1. amorphous SiO2 with 4.1 OH per nm², O atom (in a molecule with no bond to the surface; bonded to C; accepting 2 H bonds from O) of intact adsorbed butanal, coverage 0.69 per nm²: r2SCAN+rVV10 (remark: one small patch, and a learned potential made the glass; the surface is metastable, as it has a lower form; at best metastable, as a reacted form is lower) O-C bond distance 1.22 Å, closest H···acceptor contact distance in hydrogen bonds received from O–H groups 1.80 Å, height along the surface normal, measured from the adsorbate-free slab's topmost heavy atom -0.3 Å
2. pristine monoclinic HfO<sub>2</sub>(001), O atom (bonded to C, and to Hf of the surface) of intact adsorbed acetic acid, adsorption density 0.95 nm⁻²: r2SCAN+rVV10 (remark: the surface is metastable, as it has a lower form; at best metastable, as a reacted form is lower; a bond of the surface opens) O-C bond distance 1.35 Å, O–Hf bond length to the surface 1.98 Å, height along the surface normal, measured from the adsorbate-free slab's topmost heavy atom 0.5 Å
3. bare Mo(110) slab, O atom (bonded to C, and to 2 Mo of the surface; one of 2 alike) of intact adsorbed CO2, adsorption density 0.89 nm⁻²: r2SCAN+rVV10 (remark: at best metastable, as a reacted form is lower) O-C bond distance 1.35 Å, minimum O–Mo bond distance to the substrate 2.15 Å, longest O–Mo bond length to the surface 2.27 Å, height along the surface normal, measured from the adsorbate-free slab's topmost heavy atom 1.8 Å
4. Ru(0001)-p(2×2)-O (θ = 1/4, hcp sites), O atom (bonded to C, and to Ru of the surface; one of 3 alike) of intact adsorbed tricarbonyl(2,3-dimethylbutadiene)ruthenium, adsorption density 0.99 nm⁻²: r2SCAN+rVV10 (remark: at best metastable, as a reacted form is lower) O-C bond distance 1.24 Å, O–Ru bond length to the surface 2.14 Å, height along the surface normal, measured from the adsorbate-free slab's topmost heavy atom 0.9 Å